Computed values

Formula, System, Method, Result
the reactant complex of the gas-phase protolysis MoOF4 + (CH3)3CNH2 → MoO((CH3)3CNH)F3 + HF, singlet, ωB97X-D3(BJ), "S − ΣS(free reactants) at 298 K, 1 bar -172.9 J/(mol K); Σq_Hirshfeld (atoms of reactant 1) -0.19 e"
the product complex of the gas-phase protolysis Hf(CH3O)4 + PH3 → Hf(CH3O)3(PH2) + CH3OH, singlet, ωB97X-D3(BJ), "S − ΣS(free reactants) at 298 K, 1 bar -135.1 J/(mol K); Σq_Hirshfeld (atoms of reactant 1) 0.07 e"
the product complex of the gas-phase silylation Hf(N(CH3)2)3Cp + SiH4 → Hf(N(CH3)2)2(SiH3)Cp + HN(CH3)2, singlet, ωB97X-D3(BJ), "S − ΣS(free reactants) at 298 K, 1 bar -165.6 J/(mol K); Σq_Hirshfeld (atoms of reactant 1) 0.20 e"
the reactant complex of the gas-phase protolysis Ta(N(CH3)2)5 + N2H4 → Ta(N(CH3)2)4(NH2NH) + HN(CH3)2, singlet, ωB97X-D3(BJ), "S − ΣS(free reactants) at 298 K, 1 bar -184.5 J/(mol K); Σq_Hirshfeld (atoms of reactant 1) -0.18 e"
reactant complex of the gas-phase abstraction Mo((CH3)3CN)2Cl2 + H → Mo(CH3C(CH2)(CH3)N)((CH3)3CN)Cl2 + H2, doublet, ωB97X-D3(BJ), "S − ΣS(free reactants) at 298 K, 1 bar -65.5 J/(mol K); Σq_Hirshfeld (atoms of reactant 1) -0.03 e; integrated spin density on the atoms of reactant 1 0.07"
reactant complex of the gas-phase protolysis Ir(hfac)(CO)2 + HCOOH → Ir(HCOO)(CO)2 + Hhfac, "singlet; Hhfac: hexafluoroacetylacetone (enol), hfac: hexafluoroacetylacetonate", ωB97X-D3(BJ), "S − ΣS(free reactants) at 298 K, 1 bar -166.4 J/(mol K); Σq_Hirshfeld (atoms of reactant 1) -0.15 e"
product complex of the gas-phase abstraction TaH3Cp2 + Br → TaH2Cp2 + HBr, doublet, ωB97X-D3(BJ), "S − ΣS(free reactants) at 298 K, 1 bar -102.6 J/(mol K); Σq_Hirshfeld (atoms of reactant 1) 0.20 e; integrated spin density on the atoms of reactant 1 0.98"
product-side complex in the gas-phase protolytic ligand exchange InF3 + HBr → InBrF2 + HF, singlet, ωB97X-D3(BJ), "S − ΣS(free reactants) at 298 K, 1 bar -120.8 J/(mol K); internuclear distance R(F–H) of the additional bond between the two reactant fragments 1.54 Å; MBO(F–H) for the additional bond between reactants 1 and 2 0.16; Σq_Hirshfeld (atoms of reactant 1) -0.03 e"
intermediate of the gas-phase ligand exchange PtH2(MeCp)(CH3) + AlH3 → PtH3(MeCp) + AlH2(CH3), "singlet, with both the old and the new bonds", ωB97X-D3(BJ), "S − ΣS(free reactants) at 298 K, 1 bar -146.0 J/(mol K); internuclear distance R(Pt–Al) of the additional bond between the two reactant fragments 2.49 Å; MBO(Pt–Al) for the additional bond between reactants 1 and 2 0.44; internuclear distance R(H–Al) of the additional bond between the two reactant fragments 2.02 Å; MBO(H–Al) for the additional bond between reactants 1 and 2 0.14; Σq_Hirshfeld (atoms of reactant 1) 0.10 e"
the product complex of the gas-phase ligand exchange NbF5 + Ga(CH3)3 → Nb(CH3)F4 + Ga(CH3)2F, singlet, ωB97X-D3(BJ), "S − ΣS(free reactants) at 298 K, 1 bar -166.4 J/(mol K); internuclear distance R(F–Ga) of the additional bond between the two reactant fragments 1.99 Å; MBO(F–Ga) for the additional bond between reactants 1 and 2 0.36; Σq_Hirshfeld (atoms of reactant 1) -0.19 e"
reactant complex of the gas-phase insertion MoH2(EtCp)2 + SiH2 → MoH(EtCp)2(SiH3), singlet, ωB97X-D3(BJ), "S − ΣS(free reactants) at 298 K, 1 bar -165.5 J/(mol K); Σq_Hirshfeld (atoms of reactant 1) 0.35 e"
product complex of the gas-phase protolysis Sc(MeCp)3 + HI → Sc(MeCp)2I + MeCpH, singlet; MeCpH: 1-methylcyclopentadiene, ωB97X-D3(BJ), "S − ΣS(free reactants) at 298 K, 1 bar -136.1 J/(mol K); Σq_Hirshfeld (atoms of reactant 1) 0.24 e"
reactant complex of the gas-phase ligand exchange SiH2(CH3)(N(CH3)2) + Al(CH3)3 → SiH(CH3)2(N(CH3)2) + AlH(CH3)2, singlet, ωB97X-D3(BJ), "S − ΣS(free reactants) at 298 K, 1 bar -200.4 J/(mol K); internuclear distance R(N–Al) of the additional bond between the two reactant fragments 2.07 Å; MBO(N–Al) for the additional bond between reactants 1 and 2 0.42; Σq_Hirshfeld (atoms of reactant 1) 0.32 e"
intermediate of the gas-phase protolysis Ru(CH2CHCH2)2(cod) + HI → Ru(CH2CHCH2)(cod)I + CH3CHCH2, "singlet, whose only reacting bonds are the old Ru-C and the new H-C; cod: 1,5-cyclooctadiene", ωB97X-D3(BJ), "S − ΣS(free reactants) at 298 K, 1 bar -131.9 J/(mol K); internuclear distance R(Ru–H) of the additional bond between the two reactant fragments 1.91 Å; MBO(Ru–H) for the additional bond between reactants 1 and 2 0.25; Σq_Hirshfeld (atoms of reactant 1) 0.64 e"
the reactant complex of the gas-phase ligand exchange IrCl3 + SiH2I2 → IrCl2I + SiH2ClI, triplet, ωB97X-D3(BJ), "S − ΣS(free reactants) at 298 K, 1 bar -182.4 J/(mol K); internuclear distance R(Ir–Si) of the additional bond between the two reactant fragments 2.34 Å; MBO(Ir–Si) for the additional bond between reactants 1 and 2 0.63; internuclear distance R(Ir–H) of the additional bond between the two reactant fragments 1.66 Å; MBO(Ir–H) for the additional bond between reactants 1 and 2 0.48; Σq_Hirshfeld (atoms of reactant 1) -0.35 e"
the reactant complex of the gas-phase oxidative addition RhCl(CO)2 + PH3 → RhH(PH2)Cl(CO)2, singlet, ωB97X-D3(BJ), "S − ΣS(free reactants) at 298 K, 1 bar -154.4 J/(mol K); Σq_Hirshfeld (atoms of reactant 1) -0.23 e"
intermediate formed when In(C2H5)2Cl undergoes gas-phase ligand exchange with Zn(C2H5)2 to yield In(C2H5)3 and Zn(C2H5)Cl, "singlet, with both the old and the new bonds, off the path", ωB97X-D3(BJ), "S − ΣS(free reactants) at 298 K, 1 bar -206.7 J/(mol K); Σq_Hirshfeld (atoms of reactant 1) -0.04 e"
product complex of the gas-phase silylation Co(acac)2 + Si2H6 → Co(SiH3)(acac) + SiH3OC(CH3)(CHC(CH3)(O)), quartet; acac: acetylacetonate, ωB97X-D3(BJ), "S − ΣS(free reactants) at 298 K, 1 bar -151.4 J/(mol K); Σq_Hirshfeld (atoms of reactant 1) 0.16 e; integrated spin density on the atoms of reactant 1 2.90"
reactant complex of the gas-phase oxygen transfer TaHCp2 + N2O → TaH(O)Cp2 + N2, triplet, ωB97X-D3(BJ), "S − ΣS(free reactants) at 298 K, 1 bar -146.4 J/(mol K); internuclear distance R(Ta–N) of the additional bond between the two reactant fragments 2.08 Å; MBO(Ta–N) for the additional bond between reactants 1 and 2 0.81; Σq_Hirshfeld (atoms of reactant 1) 0.40 e; integrated spin density on the atoms of reactant 1 0.95"
the product complex of the gas-phase protolysis Ti(N(CH3)2)4 + CH3CH(CH3)OH → Ti(CH3CH(CH3)O)(N(CH3)2)3 + HN(CH3)2, singlet, ωB97X-D3(BJ), "S − ΣS(free reactants) at 298 K, 1 bar -203.5 J/(mol K); Σq_Hirshfeld (atoms of reactant 1) 0.08 e"
intermediate of the gas-phase oxidative addition Ir(C2H4)Cp + CH4 → IrH(C2H4)(CH3)Cp, "singlet, with both the old and the new bonds", ωB97X-D3(BJ), "S − ΣS(free reactants) at 298 K, 1 bar -134.0 J/(mol K); Σq_Hirshfeld (atoms of reactant 1) -0.08 e"
product complex of the gas-phase protolysis Pt(CH2CHCH2)2 + CH3C(O)OH → Pt(CH2CHCH2)(CH3C(O)O) + CH3CHCH2, singlet, ωB97X-D3(BJ), "S − ΣS(free reactants) at 298 K, 1 bar -152.2 J/(mol K); Σq_Hirshfeld (atoms of reactant 1) 0.40 e"
reactant complex for gas-phase abstraction from Pt(CH3)2(CO)2 by atomic oxygen to give Pt(CH2)(CH3)(CO)2 and OH, triplet, ωB97X-D3(BJ), "S − ΣS(free reactants) at 298 K, 1 bar -111.0 J/(mol K); internuclear distance R(Pt–O) of the additional bond between the two reactant fragments 2.16 Å; MBO(Pt–O) for the additional bond between reactants 1 and 2 0.64; Σq_Hirshfeld (atoms of reactant 1) 0.26 e; integrated spin density on the atoms of reactant 1 0.60"
product complex of the gas-phase ligand exchange Ir(CH2CHCH2)(CO)3 + SiH3N(CH3)2 → Ir(N(CH3)2)(CO)3 + SiH3CH2CHCH2, singlet, ωB97X-D3(BJ), "S − ΣS(free reactants) at 298 K, 1 bar -213.8 J/(mol K); Σq_Hirshfeld (atoms of reactant 1) 0.19 e"